Hf6CoGa2 (space group P-62m, no. 189) by r2SCAN → calculated density 12.28 g/cm^3, signed distance to the hull of all other phases (positive above) 11 meV per atom, E_coh 5.79 eV atom⁻¹, DOS at the Fermi level 1.08 per eV per atom
BaIr2Sn2 (space group P4/nmm) by r2SCAN+rVV10 → calculated density 10.99 g/cm^3, signed distance to the hull of all other phases (positive above) 14 meV per atom, E_coh 5.36 eV atom⁻¹, DOS at the Fermi level 0.52 per eV per atom
Ti3Re2Pt (space group P4/mmm, no. 123) by r2SCAN → calculated density 12.97 g/cm^3, signed distance to the hull of all other phases (positive above) -8 meV per atom, E_coh 6.45 eV atom⁻¹, DOS at the Fermi level 0.38 per eV per atom
Ag2SnSeS2 (space group Cmc2_1, no. 36) by r2SCAN+rVV10 → calculated density 5.26 g/cm^3, signed distance to the hull of all other phases (positive above) 40 meV per atom, E_coh 3.39 eV atom⁻¹
V3O5 (space group P2/c) by r2SCAN+U+rVV10 → calculated density 4.73 g/cm^3, signed distance to the hull of all other phases (positive above) -10 meV per atom; vs measured: density = 4.73 g/cm³
HgAu2GeTe2Se2 (space group C2, no. 5) by r2SCAN+rVV10 → calculated density 8.17 g/cm^3, signed distance to the hull of all other phases (positive above) 103 meV per atom, E_coh 2.93 eV atom⁻¹
Th2SbP (space group R-3m) by PBEsol → calculated density 9.27 g/cm^3, signed distance to the hull of all other phases (positive above) -9 meV per atom, DOS at the Fermi level 0.42 per eV per atom
CePt3B (space group P4mm, no. 99) by r2SCAN → calculated density 14.89 g/cm^3, signed distance to the hull of all other phases (positive above) -68 meV per atom, E_coh 6.41 eV atom⁻¹, DOS at the Fermi level 0.48 per eV per atom
Tb(SeO3)Cl (space group Pnma, no. 62) by r2SCAN+rVV10 → calculated density 4.87 g/cm^3, signed distance to the hull of all other phases (positive above) -45 meV per atom
CsLaZnS3 (space group Cmcm, no. 63) by r2SCAN+rVV10 → calculated density 4.10 g/cm^3, signed distance to the hull of all other phases (positive above) 9 meV per atom, E_coh 4.43 eV atom⁻¹
Sc2Sn2O7 (space group P2_1/m, no. 11) by r2SCAN+rVV10 → calculated density 4.97 g/cm^3, signed distance to the hull of all other phases (positive above) 254 meV per atom, E_coh 5.80 eV atom⁻¹
TlCu4Se3 (space group P4/mmm, no. 123) by r2SCAN → calculated density 7.44 g/cm^3, signed distance to the hull of all other phases (positive above) 18 meV per atom, E_coh 3.40 eV atom⁻¹, DOS at the Fermi level 0.35 per eV per atom
Al2GeSe (space group I-42d, no. 122) by r2SCAN → calculated density 3.60 g/cm^3, signed distance to the hull of all other phases (positive above) 13 meV per atom, E_coh 3.83 eV atom⁻¹
Cs16TeF15 (space group Fm-3m, no. 225) by r2SCAN → calculated density 4.98 g/cm^3, signed distance to the hull of all other phases (positive above) 153 meV per atom, E_coh 3.41 eV atom⁻¹, DOS at the Fermi level 0.00 per eV per atom
BaCu2GeS4 (space group P3_121, no. 152) by r2SCAN → calculated density 4.47 g/cm^3, signed distance to the hull of all other phases (positive above) -3 meV per atom, E_coh 4.16 eV atom⁻¹; vs measured: BaCu2GeS4 (trigonal): density = 4.473 g/cm³ (calculated from X-ray cell)
MnCo3Ge2 (space group P-3m1, no. 164) by r2SCAN → calculated density 8.90 g/cm^3, signed distance to the hull of all other phases (positive above) 52 meV per atom, E_coh 4.34 eV atom⁻¹, DOS at the Fermi level 0.32 per eV per atom
CrIrO4 (space group Cmmm, no. 65) by r2SCAN → calculated density 8.42 g/cm^3, signed distance to the hull of all other phases (positive above) 2 meV per atom, E_coh 5.24 eV atom⁻¹, DOS at the Fermi level 0.28 per eV per atom
BiScTeO6 (space group P-31c, no. 163) by r2SCAN+rVV10 → calculated density 6.59 g/cm^3, signed distance to the hull of all other phases (positive above) 33 meV per atom, E_coh 4.93 eV atom⁻¹
Ca5CePd6 (space group Amm2) by r2SCAN → calculated density 5.78 g/cm^3, signed distance to the hull of all other phases (positive above) -14 meV per atom, E_coh 3.95 eV atom⁻¹, DOS at the Fermi level 0.33 per eV per atom
CaMn2Bi2 (space group P21/m) by r2SCAN+rVV10 → calculated density 7.26 g/cm^3, signed distance to the hull of all other phases (positive above) 28 meV per atom, E_coh 3.23 eV atom⁻¹
Cu8Mg4Ge4Te15Se (space group Cm, no. 8) by HSEsol → calculated density 5.48 g/cm^3, signed distance to the hull of all other phases (positive above) 20 meV per atom
V2CP MAX phase by r2SCAN → calculated density 5.46 g/cm^3, signed distance to the hull of all other phases (positive above) -21 meV per atom, E_coh 5.87 eV atom⁻¹, DOS at the Fermi level 0.41 per eV per atom; vs measured: density = 5.38 g/cm³
SrMg4Ga2 (space group Cmmm, no. 65) by r2SCAN → calculated density 3.24 g/cm^3, signed distance to the hull of all other phases (positive above) 7 meV per atom, E_coh 2.32 eV atom⁻¹, DOS at the Fermi level 0.40 per eV per atom
Hf5N4 (space group C2/m, no. 12) by r2SCAN → calculated density 13.65 g/cm^3, signed distance to the hull of all other phases (positive above) 49 meV per atom, E_coh 7.42 eV atom⁻¹, DOS at the Fermi level 0.37 per eV per atom
TaPd6In (space group P4/mmm, no. 123) by r2SCAN → calculated density 12.46 g/cm^3, signed distance to the hull of all other phases (positive above) -20 meV per atom, E_coh 4.91 eV atom⁻¹, DOS at the Fermi level 0.12 per eV per atom
BaSrV4N8 (space group P-31m, no. 162) by r2SCAN → calculated density 4.35 g/cm^3, signed distance to the hull of all other phases (positive above) -34 meV per atom, E_coh 5.54 eV atom⁻¹
Li2Ca (space group Fd-3m) by r2SCAN → calculated density 1.05 g/cm^3, signed distance to the hull of all other phases (positive above) -18 meV per atom, E_coh 1.77 eV atom⁻¹, DOS at the Fermi level 0.72 per eV per atom
AgCd2InSe4 (space group I-42m, no. 121) by r2SCAN+rVV10 → calculated density 5.66 g/cm^3, signed distance to the hull of all other phases (positive above) 1 meV per atom, E_coh 3.02 eV atom⁻¹
AlSiP3 (space group Pnma, no. 62) by r2SCAN → calculated density 2.76 g/cm^3, signed distance to the hull of all other phases (positive above) 12 meV per atom, E_coh 4.06 eV atom⁻¹
Sc2Mg2Ru (space group I4/mmm, no. 139) by r2SCAN → calculated density 3.86 g/cm^3, signed distance to the hull of all other phases (positive above) -7 meV per atom, E_coh 3.90 eV atom⁻¹, DOS at the Fermi level 0.45 per eV per atom
Cu2GeSeS2 (space group Imm2, no. 44) by r2SCAN+rVV10 → calculated density 4.97 g/cm^3, signed distance to the hull of all other phases (positive above) 2 meV per atom, E_coh 3.91 eV atom⁻¹, DOS at the Fermi level 0.01 per eV per atom
CaNiSi (space group P4/nmm, no. 129) by r2SCAN → calculated density 3.82 g/cm^3, signed distance to the hull of all other phases (positive above) 15 meV per atom, E_coh 4.38 eV atom⁻¹, DOS at the Fermi level 0.64 per eV per atom